Calculated properties

We ran PBEsol on Ba2SrTi3O9 [P3m1] and found that its n_avg (long-wavelength limit, mean over directions) is 2.468 and its birefringence n_∥ − n_⊥ relative to the optic axis is -0.068. We ran r2SCAN on LaCuTe [P-6m2] and found that its lowest zone-center optical phonon frequency (negative if imaginary) is -67.41 cm⁻¹. When Al4N3Sb [Pm] is calculated with r2SCAN, the theoretical density is 3.723 g/cc, the average distance from each atom to its closest neighbor is 1.952 Å, the lattice constant a is 5.090 Å, the unit cell dimension b is 3.216 Å, the lattice constant c is 7.407 Å and the angle between the a and c axes of the conventional cell is 91.25 degrees. When TaRh2Al [P4/mmm] is calculated with HSE06, the compression modulus is 243 GPa.